compound	space group	functional	result
triclinic AuAg3F12	P-1	r2SCAN meta-GGA	field gradient Vzz (Au) -6.23 ×10²¹ V/m²; field gradient's asymmetry (Au) 0.55; quadrupole coupling size (Au) 82.4 MHz; highest NQR line (Au) 43.3 MHz
CdAl4As4Se	R3m	r2SCAN meta-GGA	rms displacement at 298 K (Cd, c) 0.112 Å; rms displacement at 298 K (Cd, perpendicular to c) 0.139 Å; rms displacement at 298 K (Al, c) 0.095 Å; rms displacement at 298 K (Al, perpendicular to c) 0.095 Å; rms displacement at 298 K (As, c) 0.091 Å; rms displacement at 298 K (As, perpendicular to c) 0.090 Å